Simulation summary

CaThI6 (calcium thorium iodide) (R-3)
functional: DD-r2SCANH
calculated widest gap near the Fermi level: 4.991 eV
calculated gap between filled and empty levels: 4.991 eV

Au2RbPSe4 (I222)
functional: BEEF-vdW
calculated widest gap near the Fermi level: 1.285 eV
calculated gap between filled and empty levels: 1.285 eV

ZnYGeN3 (Cc)
functional: DD-r2SCANH
calculated widest gap near the Fermi level: 4.008 eV
calculated gap between filled and empty levels: 4.008 eV

Li3IrO4 (lithium iridium oxide) (P-1), K_{Li} center (site 1 of 2), 1 of 18 replaced
functional: HSE06
remark: doubtful
calculated widest gap near the Fermi level: 1.702 eV
calculated gap between filled and empty levels: 1.702 eV
net spin moment of the cell: 2.011 μB
largest spin moment on one atom: 1.218 μB

kesterite CZTSe
functional: HLE16
calculated widest gap near the Fermi level: 1.476 eV
calculated gap between filled and empty levels: 0.589 eV
measured: band gap = 1.05 eV (kesterite, direct, at zone centre, diffuse reflectance and transmission)

rhombohedral Bi2Se3 (R-3m), K substituting for Bi, 1 in 14
functional: DD-r2SCANH
calculated widest gap near the Fermi level: 0.931 eV
measured: undoped Bi2Se3 (tetradymite, R-3m): band gap = 0.27 eV (298 K)

YScGa2N4 (yttrium scandium gallium nitride) (P2/m)
functional: HSE06
calculated widest gap near the Fermi level: 2.544 eV
calculated gap between filled and empty levels: 2.544 eV

HfTeHI (R3m)
functional: HSE06+D3(BJ)
calculated widest gap near the Fermi level: 2.015 eV
calculated gap between filled and empty levels: 2.015 eV